First-principles data

Task: estimate the r2SCAN+rVV10 on rev-vdW-DF2 geometries result for an ordered monolayer of the phosphonic acid C11H25O3P (R-PO(OH)2 → RPO3H* + ½ H2, R = undecyl) on clean Cu(111) (4.55 molecules per nm², 1 per cell) (remark: this kind of calculation missed its lab check; such changes were mostly too negative).
Answer: work-function modification Δϕ due to the coating -1.09 eV